Computed values

Task: estimate the r2SCAN+rVV10 result for a neutral Al atom on Si's site in H-covered Si(001)-2×1, strained by −3.0% in its plane (2.22 nm² cell) (remark: its k-points omit Γ, so the gap may be too wide).
Answer: energy of the highest occupied slab level, Al in the top atomic layer, vacuum-referenced -5.02 eV, vacuum-aligned LUMO of the slab with aluminum in the top atomic layer -4.79 eV and highest occupied level of the slab (with Al in the third atomic layer (between the dimer rows), relative to vacuum) -4.93 eV

Task: estimate the r2SCAN+rVV10 result for the reaction N-SiH2I* + NH2 → N-SiH2(NH2)* + I (ligand's substitution by a radical; following N-H* + SiH2I2 → N-SiH2I* + HI; the grafted Si is bonded to one NH of the surface) on β-Si3N4(0001) with 6.0 NH2 and 6.0 NH per nm² (1.50 nm² cell) (remark: the products apart lie too high, without the free I atom's spin-orbit coupling).
Answer: energy of the slab's highest occupied state with respect to vacuum after reaction and desorption of any gaseous byproduct -4.29 eV and E_LUMO − E_vac of the slab after reaction, with any gaseous byproduct removed -0.53 eV

Q: What does r2SCAN+rVV10 give for the etch step F2(g) → F (on 1 O) + F (on 1 Ti) (F2 breaking its F-F bond) on bare anatase TiO2(101) (1.16 nm² cell)?
A: The highest occupied level of the slab relative to the vacuum level before reaction is -7.86 eV, the energy of the lowest unoccupied state of the initial slab, referenced to vacuum is -4.97 eV and the change in outward dipole moment per cell from the initial surface to the transition state is -0.01 e Å.

Q: What does r2SCAN+rVV10 give for the reaction SiH3(NiPr2) → SiH3* + NiPr2* (dissociative adsorption) on bare (1̄11) surface of monoclinic ZrO₂ (1.33 nm² surface cell)?
A: The highest occupied level of the slab relative to the vacuum level before the reaction is -6.88 eV, the E_LUMO of the slab vs. vacuum (before the step) is -2.72 eV and the change in outward dipole moment per cell from the initial surface to the transition state is 0.14 e Å.

Q: What does r2SCAN+rVV10 give for the reaction Zr-O-H* + ZrCl4 → Zr-O-ZrCl3* + HCl (next cycle's ligand exchange; following O-H* + ZrCl4 → O-ZrCl3* + HCl and then O-ZrCl3* + H2O → O-ZrCl2(OH)* + HCl and then O-ZrCl2(OH)* + H2O → O-ZrCl(OH)2* + HCl and then O-ZrCl(OH)2* + H2O → O-Zr(OH)3* + HCl; the grafted Zr is bonded to one O and one OH of the surface) on α-cristobalite SiO₂(101) slab with 4.9 single Si–OH groups per square nanometer of surface (1.63 nm² surface cell)?
A: The energy of the slab's highest occupied state with respect to vacuum after reaction and desorption of any gaseous byproduct is -7.96 eV, the E_LUMO − E_vac of the slab after reaction, with any gaseous byproduct removed is -3.04 eV and the net change over the step in the simulation cell's out-of-plane dipole (positive outwards, initial surface to final surface, any gas-phase product removed) is -0.76 e Å.

Q: What does r2SCAN+rVV10 give for the reaction B(C2H5)3(g) → B(C2H5)2* + C2H5* (dissociative adsorption; B(C2H5)2 goes to the N atom and C2H5 to the Al atom) at two bonded surface atoms (bare Al and bare N) on bare (101̄0) face of AlN (1.23 nm² surface cell) (remark: its k-points omit Γ, so the gap may be too wide)?
A: The highest occupied level of the slab relative to the vacuum level before the reaction is -5.84 eV and the E_LUMO of the slab vs. vacuum (before the step) is -2.42 eV.

Q: What does r2SCAN+rVV10 give for the etch step (*Si)2(*SiI)SiI + H2O(g) + H2O(g) → (*Si)2(*SiI)Si(OH) + HI(g) + H2O(g) (H2O replacing I, with a second H2O as the proton's relay) on (100) silicon with a 2×1 dimer reconstruction and every dimer atom singly I-terminated (1.18 nm² supercell) (remark: includes the strain of a crowded layer; its k-points omit Γ, so the gap may be too wide)?
A: The highest occupied level of the slab relative to the vacuum level before reaction is -5.53 eV, the energy of the lowest unoccupied state of the initial slab, referenced to vacuum is -4.13 eV and the slab HOMO energy vs. vacuum after reaction, with any gas-phase product removed is -5.46 eV.

Task: estimate the r2SCAN+rVV10 result for the reaction O-SnI3* + H2O → O-SnI2(OH)* + HI (co-reactant's ligand exchange; following O-H* + SnI4 → O-SnI3* + HI; the grafted Sn is bonded to one O and one OH of the surface) on hydroxylated rutile SnO2(110), with 4.7 terminal OH and 4.7 bridging OH per nm² (1.29 nm² cell) (remark: sensitive to the slab's thickness).
Answer: highest occupied level of the slab relative to the vacuum level before the reaction -6.83 eV, E_LUMO of the slab vs. vacuum (before the step) -5.77 eV, energy of the slab's highest occupied state with respect to vacuum after reaction and desorption of any gaseous byproduct -6.84 eV and E_LUMO − E_vac of the slab after reaction, with any gaseous byproduct removed -5.68 eV

Q: What does r2SCAN+rVV10 give for the reaction OH* + AcOH → OAc* + H2O (surface group's replacement) on InGaZnO₄ (amorphous, OH coverage 6.9 nm⁻²) (1.16 nm² surface cell) (remark: one patch of a glass that a learned potential made)?
A: The highest occupied level of the slab relative to the vacuum level before the reaction is -5.86 eV, the E_LUMO of the slab vs. vacuum (before the step) is -3.99 eV and the change in outward dipole moment per cell from the initial surface to the transition state is 0.28 e Å.

Task: estimate the r2SCAN+rVV10 result for the etch step (*Cl)2(*O)2AlCl → the surface without it + AlCl3(g) (AlCl3 leaving; once the site has reacted with 3 HCl) on pristine (11̄02) facet of α-Al₂O₃ (1.22 nm² supercell) (remark: other bonds change too).
Answer: slab HOMO energy vs. vacuum after reaction, with any gas-phase product removed -6.29 eV, E_LUMO of the reacted slab (E_vac = 0, any gas product removed) -1.58 eV and change in perpendicular dipole moment per cell from the starting surface to the end of the step (positive towards the vacuum, any evolved gas removed) 0.70 e Å

Q: What does r2SCAN+rVV10 give for the etch step (*C)3Si• + NF3(g) → (*C)3SiF + NF2(g) (the dangling bond taking F from NF3) on 4H-SiC(0001), with one H on each top Si atom (0.98 nm² cell) (remark: on the hexagonally stacked one of this polytype's two terraces)?
A: The highest occupied level of the slab relative to the vacuum level before reaction is -5.37 eV, the energy of the lowest unoccupied state of the initial slab, referenced to vacuum is -3.63 eV and the change in outward dipole moment per cell from the initial surface to the transition state is 0.00 e Å.

Task: estimate the r2SCAN+rVV10 result for the reaction O-H* + BCl3 → O-BCl2* + HCl (first ligand exchange) on hydroxylated monoclinic HfO2(001), with 7.6 bridging OH per nm² (1.06 nm² cell).
Answer: highest occupied level of the slab relative to the vacuum level before the reaction -7.11 eV, E_LUMO of the slab vs. vacuum (before the step) -2.31 eV, energy of the slab's highest occupied state with respect to vacuum after reaction and desorption of any gaseous byproduct -7.46 eV and E_LUMO − E_vac of the slab after reaction, with any gaseous byproduct removed -3.06 eV